Calculations on the fourth intermediate in the aqueous cleavage of the Si-O bond of Si(NH2)2(OH)-OSiH3 (a cluster model of silicon oxynitride) by water (helped by NH3) (3 further explicit waters, etchant at 1 mol/L, associative path; at this point: adduct) with ωB97M-V/SMD//B3LYP-D4 yield a Si-O Wiberg bond order (bond to the leaving group) of 0.66, a charge of the central Si in Knizia's intrinsic atomic orbital scheme of 1.84 e and an IAO partial charge of the leaving oxygen atom of -1.02 e.
Calculations on perovskite-type BaTiO$_3$ containing 4 K on Ba sites and 4 Nb on Ti sites per 8 formula units (one SQS supercell, zero stress, Cc symmetry, a$_{pc}$ ≤ b$_{pc}$ ≤ c$_{pc}$) with r2SCAN+rVV10 (remark: not checked against measurements; the cell is polar, so this may be a frozen ferroelectric's response; includes local shifts around the defects) yield a polarization estimated from nominal ionic charges of 10.5 μC/cm².
Calculations on a defect pair of W replacing Hf and Al replacing Zr in HZO (No. 7) (polar orthorhombic phase, Hf and Zr in alternate (001) planes, charge -1, spin 1, about C1 symmetry, nucleus: Hf with 7 O at 2.05 to 2.25 Å, 3.53 Å from the atom with the most spin) with r2SCAN on HSE06 geometries yield a net unpaired spin inside the atomic Voronoi polyhedron of 0.003 electrons.
Calculations on an additional Au atom in carbon-doped oxide (SiCOH) with one methyl per Si atom (defect charge -1, E$_F$ at mid-gap, mean over cells (lowest-energy site in each)) with PBEsol on r2SCAN geometries (remark: not checked against measurements; the glass is a bond-switching model) yield an incorporation energy with respect to bulk Au of 3.03 eV and a solution energy referenced to the isolated Au atom of -0.70 eV.
With BEEF-vdW on rescaled rev-vdW-DF2 geometries, we obtain for the N-terminated (10$\bar{1}$1) surface of epsilon-phase TaN containing one S-on-Ta point defect at a depth of 0.6 Å (S shifts off the site during geometry optimization) (remark: the same calculation in rev-vdW-DF2 missed its lab check on pure metals; metastable, as the impurity lies over 1 eV lower away from the site; reference state: metastable, as a structure with a displaced host atom lies over 1 eV lower) an energy of segregation from the corresponding site 3.7 Å deep to this site (negative if favorable) of -6.27 eV.
Calculations on a defect pair of a H interstitial defect and Zn replacing Ga in gallium phosphide (charge -1, spin 1/2, about Cs symmetry, nucleus: P with 1 H at 1.51 Å, 3 Ga at 2.34 to 2.58 Å and 1 Zn at 2.42 Å, 2.58 Å from the atom with the most spin) with DD-PBE0 on HSE06 geometries (remark: this charge is never the stable one; the isotropic part lacks core polarization) yield an isotropic hfcc a(³¹P) of 366 MHz and an anisotropic part of the ³¹P hyperfine tensor, (A∥ − a$_{iso}$)/2 of -18.5 MHz.
Calculations on an ordered monolayer of the phosphonic acid C11H26NO3P (R-PO(OH)2 → RPO3H* + ½ H2, R = 11-aminoundecyl) on bare Pt(111) (3.75 molecules per nm², 1 per cell) with BEEF-vdW on rev-vdW-DF2 geometries (remark: this kind of calculation missed its lab check; such changes were mostly too negative) yield a work function shift relative to the uncoated surface of -2.20 eV.
With r2SCAN+rVV10, we obtain for the reaction Zn-O + H2 → Zn-H + H-O of one molecule with one Zn-O bond in InGaZnO$_4$ glass (one site chosen for a low-lying TS, bond length 1.97 Å, attacked Zn neighbors: 4 O, leaving O neighbors: 2 Zn + 2 In, angles to the bond: 84°, 113°, 166°) (remark: barely checked against measurements; a learned potential made the glass; probably about 0.2 eV too low, to judge by coupled cluster on molecules; the search is unsure in glasses with a metal; reducing the cations instead may be far more favourable) a transition-state energy relative to the gas-phase molecule and pristine glass of 0.84 eV and an activation energy E$_a$ from the lowest-energy pre-reaction state at the bond of 0.69 eV.
Calculations on the reaction MoO2Br2* + Zn* → MoO2Br* + ZnBr* on Mo(110) precovered with 14.3 Zn per nm² (1.12 nm² cell) with harmonic transition-state theory on optB88-vdW//rev-vdW-DF2 (remark: the same calculation in rev-vdW-DF2 missed its lab check on clean surfaces' barriers; may be too fast, as any rise to the separated fragments isn't counted) yield a log10 k$_{fwd}$ (s⁻¹ per site, unit coverages) at 200 °C of 13.0, a log10 k$_{fwd}$ (s⁻¹ per site, unit coverages) at 300 °C of 13.1 and a log10 k$_{fwd}$ (s⁻¹ per site, unit coverages) at 400 °C of 13.1.
Calculations on an antiparallel bilayer of CdI2-type PbCl2 midway between AbC AcB and AbC BaC stacking (stacking notation starts at the bottom, capitals mark anions) with rev-vdW-DF2 (remark: not checked against measurements) yield an energy difference relative to the AbC AcB stacking configuration of 25.95 meV per unit cell and an interlayer gap Δz between the interfacial atomic planes of 2.907 angstrom.
Calculations on the reaction cyclo[C(O)CCH2CHCHCCHCH]* → cyclo[C(O)CCHCHCHCCHCH]* + H* on Rh(100) with harmonic transition-state theory on optB88-vdW//rev-vdW-DF2 (remark: the same calculation in rev-vdW-DF2 missed its lab check on barriers) yield a log10(k$_f$/s⁻¹) at 200 °C of 5.4, a log10(k$_f$/s⁻¹) at 300 °C of 6.8, a log10(k$_f$/s⁻¹) at 400 °C of 7.8 and a 300 °C reverse rate constant per site at unit coverages, log10(k/s⁻¹) of 5.0.
With r²SCAN, we obtain for antipolar orthorhombic (Pbca) HfO2 with Sc on 6.25% of the cation sites and compensating vacancies on 1.56% of the O sites (clamped to the polar phase's (111) plane at 0% biaxial strain, in its own lowest orientation, one quasi-random Hf30Sc2O63 cell) (remark: not checked against measurements) an energy relative to the polar orthorhombic Pca2_1 film of -11.1 meV per formula unit.
With LAK on r2SCAN geometries, we obtain for an O atom (bonded to 1 In and 3 Ga; 3.38 Å from the defect) at an O vacancy holding two H (charge 0; as two H on metals; the missing O was bonded to 3 In and 1 Ga; nearest metals In at 1.9 Å, In at 2.1 Å, Ga at 2.4 Å, In at 2.5 Å and In at 3.9 Å) in amorphous oxide of In and Ga in the atomic ratio 1:1 (remark: such values missed their lab check; a learned potential made the glass) a C_Q(¹⁷O) of 3.29 MHz.
With LAK with a full core hole on r2SCAN geometries, we obtain for the O atom (of those within 4 Å) whose 1s level changes most at an O vacancy (charge 0) in amorphous In-Ga-Zn oxide (In:Ga:Zn = 10:1:1) (remark: such values missed their lab check; a learned potential made the glass; some sites may ionize in a larger cell; some sites aren't minima in HSE06; some sites include a lasting rearrangement of the glass) an O K-edge onset shift relative to the same atom without the defect, averaged over the 4 sites bonded to 2 In and 1 Ga of -0.51 eV, an O K-edge NEXAFS onset shift from the defect-free reference at the same atom, averaged over 6 sites with 3 In nearest neighbors of -0.44 eV, an O K-edge NEXAFS onset shift from the defect-free reference at the same atom, averaged over 8 sites with 4 In nearest neighbors of -0.46 eV, a shift in the centre of gravity of the O K-edge absorption with respect to the same atom in the absence of the defect, mean across 26 sites of -0.11 eV, a shift of the intensity-weighted mean energy of the oxygen K-edge absorption from the same atom's defect-free value, minimum over 26 sites of -0.63 eV and a defect-induced shift of the O K-edge XAS centroid for the same atom (highest of 26 sites) of 0.42 eV.
With HSE, we obtain for Pt replacing Al in α-alumina (No. 167) (charge +2, spin 1/2, about C1 symmetry, nucleus: O with 3 Al at 1.91 to 2.10 Å and 1 Pt at 1.96 Å, 1.96 Å from the atom with the most spin) a smallest-magnitude principal value of the ¹⁷O hyperfine tensor of 2.25 MHz, a ¹⁷O A-tensor eigenvalue of intermediate magnitude of 3.23 MHz, a largest-magnitude principal value of the ¹⁷O hyperfine tensor of -13.8 MHz and a core spin-polarisation contribution to A$_{iso}$(¹⁷O) of 3.57 MHz.
Calculations on F trapped at a vacancy of V in VC (Fm-3m) with r²SCAN (remark: not checked against measurements; run without spin, though r2SCAN would give the crystal moments; the lone vacancy reconstructs, with host C displaced off the lattice sites) yield a common logarithm of the vacancy content per matrix atom that puts half of the F in F–vacancy complexes at 100 °C of -46.3, a common logarithm of the vacancy content per matrix atom that puts half of the F in F–vacancy complexes at 400 °C of -25.4 and a common logarithm of the vacancy content per matrix atom that puts half of the F in F–vacancy complexes at 800 °C of -15.7.
With r²SCAN, we obtain for one impact of a neutral 75 eV Ar atom on dimerized Si(100) (2×1) with a single F chemisorbed on every dimer atom (normal incidence (polar angle 0°), impact parameter 0.1 Å to the highest atom (F), 0.11 Å to F 1.5 Å above the top and 0.60 Å to Si at the top, slab temperature 0 K, at the force maximum on the projectile) (remark: not checked against measurements; one trajectory, not a mean) a relative potential energy (reference: substrate at rest, projectile far from the surface) of 31.29 eV.
Calculations on Sb-substituted 2H-MoTe$_2$ (P63/mmc, 6.25% of the Te sublattice, 1.6×10²¹ dopants/cm³) (layered bulk, neutral dopants in a periodic supercell, undoped r2SCAN+rVV10 lattice parameters, without SOC) with TASK on r2SCAN+rVV10 geometries (remark: the same calculation in HSE06 missed its lab check) yield a calculated E$_g$(doped) − E$_g$(undoped), taken between host-like band edges of -0.262 eV.
Calculations on an ordered monolayer of the alkyne C14H26 (R-C≡CH → RCC* + ½ H2, R = dodecyl) on bare Al(111) substrate (2-molecule cell, 4.15 molecules/nm²) with BEEF-vdW on rev-vdW-DF2 geometries (remark: not checked against measurements) yield a work function of the bare surface of 4.27 eV.
Calculations on Cl replacing O in cubic yttrium oxide (N↑ − N↓ equivalent to 1 μB at q = 0 and 2 μB at q = -1) with HSE yield a mass-weighted structural difference ΔQ = (Σ m$_i$ ΔR_i²)^½ between charge states 0 and -1 of 2.80 amu^½ Å and a ΔR$_{max}$ between charge states 0 and -1 of 0.15 angstrom.
Calculations on the reaction O-AlH2(NMe3)* + H2O → O-AlH(OH)(NMe3)* + H2 (co-reactant's ligand exchange; following O-H* + AlH3(NMe3) → O-AlH2(NMe3)* + H2; the grafted Al is bonded to one O of the surface) on SiO$_2$(101) (α-cristobalite, 4.9 single silanols/nm²) (simulation cell of area 1.63 nm²) with r2SCAN+rVV10 yield a vacuum-aligned highest occupied eigenvalue of the slab in the final state without any gas-phase product of -7.21 eV, a vacuum-referenced LUMO level of the slab after the step and desorption of any gaseous product of -0.96 eV and a μ$_{after}$ − μ$_{before}$ for the surface in this step (per cell, outward component, without any gaseous product) of 0.01 e Å.
Calculations on Se replacing S in wurtzite cadmium sulfide (best-case growth conditions for incorporation, μ_Se = 0 eV and μ_S = -0.12 eV with the elemental standard states as zero) with r2SCAN+rVV10 with HSE06 band edges (remark: not checked against measurements) yield a formation energy in the +2 charge state with the Fermi level at the valence band maximum of 0.61 eV, a formation energy in the 0 charge state with the Fermi level at the valence band maximum of 0.03 eV and a defect formation energy at mid-gap of 0.03 eV.
With ωB97X-D3(BJ), we obtain for the gas-phase ligand exchange Zr(CH3)3Cl + Al(CH3)3 → Zr(CH3)4 + Al(CH3)2Cl a d(Zr–C) of the new bond in the first product of 2.22 angstrom, a Zr-C Mayer BO (bond formed, product 1) of 1.00, a partial atomic charge (Hirshfeld) on Zr in product 1 of 0.77 e, a newly formed Al–Cl bond distance in product 2 of 2.11 angstrom, a Mayer bond index for the Al-Cl bond formed in the second product of 1.14 and a Hirshfeld atomic charge of Al in the second reaction product of 0.58 e.
With PBEsol on HSE06 geometries, we obtain for Ni on La's site in hexagonal La2O3 (P-3m1) (charge +1, spin 2, about Cs symmetry, nucleus: Ni with 4 O at 1.86 to 1.93 Å, part of the defect and with the most spin) (remark: transition-metal guests' couplings missed their lab check; a lower, rearranged state exists; much of the isotropic part may be the PAW potential's error; the orbital term is left out, and may be large) a Fermi contact term for ⁶¹Ni of 28.3 MHz.